First-principles data

Within PBEsol + Boltzmann transport, YNi4B [P6/mmm] (remark: the same calculation in r2SCAN missed its lab check) is found to have an electrical resistivity due to phonon scattering at 295 K, current along a of 28.4 uOhm cm, a ρc(295 K), phonon-limited of 9.62 uOhm cm and a directionally averaged electron-phonon resistivity at 295 K of 17.2 uOhm cm.
Within r²SCAN+rVV10//rev-vdW-DF2, Al–ligand bond cleavage in adsorbed Al(N(CH3)2)3Br yielding surface-bound Al(N(CH3)2)2Br and N(CH3)2 fragments on Al-terminated Al3Ti(110) (remark: this method puts whole depositions too far uphill) is found to have a surface reaction energy ΔE, each adsorbate in its own cell of -1.04 eV.
Within r²SCAN+rVV10, MoCl5 adsorbed on a full inhibitor layer of acetic acid (bound by AcOH → C2H3O2* + ½ H2; 7.4 per nm²), less one molecule per cell, on bare W(110) (1.48 nm² cell) (remark: the adsorbed precursor is ionized, so this holds only at about one per cell) is found to have a shortest Cl–H distance between the molecule and an inhibitor (Cl in the molecule, H in the inhibitor) of 2.65 angstrom, a height of the precursor Mo atom above the topmost heavy atom of the undisturbed layer of 3.5 angstrom and a sum of the Bader net atomic charges over the adsorbed molecule of -0.84 e.
Al(CH3)ClI adsorbed on θ-CuAl2(001) with Al termination was studied in rev-vdW-DF2 (remark: this method missed its lab check), where its adsorbate binding energy (negative = attractive) equals -1.81 eV and its formation energy (reference states: Al(s), CH4(g), HCl(g), HI(g), H2(g)) equals -3.22 eV.
The mean line of the regular O atoms inside the amorphous SiO2 in a stack of nitrided SiO2 on Si0.75Ge0.25(110) strained to Si was studied in r²SCAN ΔSCF on HSE06 geometries (remark: one small model of the interface), where its EB(O 1s) vs. Si0.75Ge0.25 VBM, calibrated on one measured line equals 532.56 eV.
the gas-phase reaction [Sn(OH)4]2 → 2 Sn(OH)4 was studied in a collision-limit estimate on ωB97M(2)//PBE0-D3(BJ) (remark: not checked against measurements), where its common logarithm of an upper bound on the high-pressure-limit rate constant in s⁻¹ at 200 °C equals 6.7, its common logarithm of an upper bound on the high-pressure-limit rate constant in s⁻¹ at 300 °C equals 9.1 and its common logarithm of an upper bound on the high-pressure-limit rate constant in s⁻¹ at 400 °C equals 10.8.
the gas-phase dissociation GeMe3(NMe2) → GeMe3 + NMe2 was studied in B2GP-PLYP-D3(BJ)//ωB97X-D3(BJ) (remark: not checked against measurements), where its bond dissociation energy (BDE) at 0 K equals 3.29 eV.
Within PBEsol + a Boltzmann size-effect model, tetragonal tungsten disilicide (Fuchs–Sondheimer p = 0, no grain-boundary scattering, averaged over orientations) (remark: not checked against measurements; its bulk resistivity comes from a calculation that missed its lab check) is found to have a resistivity of a 5 nm wide square wire at 295 K of 108 uOhm cm, a resistivity of a 10 nm wide square wire at 295 K of 59.9 uOhm cm, a resistivity of a 20 nm wide square wire at 295 K of 35.5 uOhm cm and a resistivity of a 50 nm wide square wire at 295 K of 20.6 uOhm cm.
Within ωB97M-V//r²SCAN+rVV10, the reaction O-H* + Hf(NMe2)4 → O-Hf(NMe2)3* + HNMe2 (Hf(NMe2)4 = tetrakis(dimethylamido)hafnium) at a full inhibitor layer of acetic acid (bound by AcOH + OH* → C2H3O2* + H2O; 5.4 per nm²) on amorphous Al2O3 with 7.2 OH per 100 Å² of surface (supercell area of 1.11 nm²) (remark: not checked against measurements; a surface atom is drawn up, over an unknown barrier; one patch of a glass that a learned potential made; the reference layer relaxed to a lower form; the slab has a lower form) is found to have an E(adsorbed products) − E(separated reactants) of 0.14 eV and a reaction energy including product desorption, relative to the separated reactants of 0.59 eV.
Within PBE0-D3(BJ)//ωB97X-D3(BJ), the process MoH(g) + e⁻ → Mo(g) + H⁺(g) + 2e⁻ (remark: not checked against measurements) is found to have a thermodynamic threshold (T = 0 K) of 15.90 eV.
An In atom (bonded to 4 O at 2.03 to 2.49 Å and 1 N at 2.09 Å; bonded to the added N; at the interface) at an O vacancy with added N (charge -1; 0.9 Å into the amorphous InGaZnO4 from the interface) in a stack of amorphous SiO2/amorphous InGaZnO4 heterostructure was studied in r²SCAN ΔSCF on HSE06 geometries (remark: atoms' shifts narrowly missed their lab check; one small model of the interface), where its ΔBE(In 3d) vs. the interior mean of defect-free amorphous InGaZnO4 equals -0.83 eV.
Within r²SCAN+rVV10, TaF5 on the 2×1 reconstructed Si(100) surface terminated by one H per dimer atom (molecular adsorption, coverage 0.85 nm⁻²) is found to have a surface deformation energy of 0.08 eV, an adsorbate distortion energy of 0.22 eV, an interaction energy (E_int) of the distorted fragments, adsorbate and surface of -0.89 eV, a nonlocal correlation contribution to the adsorption energy (dispersion) of -0.28 eV, a ZPE change on adsorption of 0.01 eV and a highest harmonic ν̃ of the adsorbate of 707 cm^-1.